Calculated properties

crystal  space group  system  functional  remark  result
Sc4Au2AgGa  R-3m  neutral Ga-on-Ag antisite, 32-atom cell, from the pure elements  HSE06  doubtful: it includes the strain energy of another functional's geometry  formation energy E_f -0.72 eV
Sc2ZrPd intermetallic  P4/mmm  (110) slab, 7.0 Å slab  HSE06  doubtful: it includes the strain energy of another functional's geometry  surface energy γ 1.36 J m-2
plutonium oxychloride(100) surface  P4/nmm  5.9 Å slab  PBEsol  -  magnetization M 1.67 Bohr magnetons per atom
ScCu4Al  F-43m  Sn substituting for Al, 1 in 4  LDA  doubtful: it includes the strain energy of another functional's geometry  substitution energy E_sub 0.12 eV